1. non-crystalline InGaZnO4, O atom (bonded to 3 In and 1 Zn; 3.41 Å from the defect) at an O vacancy (charge 0; the missing O was bonded to 2 Ga and 1 Zn; nearest metals Ga at 1.6 Å, Ga at 1.6 Å, Zn at 2.0 Å, Zn at 3.8 Å and In at 3.8 Å): DFT-r2SCAN (remark: such values missed their lab check; a learned potential made the glass) NQCC C_Q for ¹⁷O 2.51 MHz, η_Q 0.21
2. SiO2(101) surface in the α-cristobalite phase with a silanol number of 4.9 OH/nm² (single silanols), etch step (*O)2(*S)SiF + H2O(g) → (*O)2SiF(OH) + *SH (H2O breaking the Si-S back bond; S in place of one of the site's O neighbours), 1.63 nm² cell: transition-state theory on HSE06-D3(BJ)//r2SCAN+rVV10 (remark: r2SCAN+rVV10 missed its lab check on barriers) log₁₀ of the barrier-crossing rate (s⁻¹ per free site) from the gas phase at 25 °C and 1 Torr -16.5, log₁₀ of the barrier-crossing rate (s⁻¹ per free site) from the gas phase at 250 °C and 1 Torr -8.6, log₁₀ of the barrier-crossing rate (s⁻¹ per free site) from the gas phase at 600 °C and 1 Torr -4.3, log10 of the rate constant in s⁻¹ for reaction from the adsorbed state at 25 °C -14.8, log10 of the rate constant in s⁻¹ for reaction from the adsorbed state at 250 °C -3.2, log10 of the rate constant in s⁻¹ for reaction from the adsorbed state at 600 °C 2.9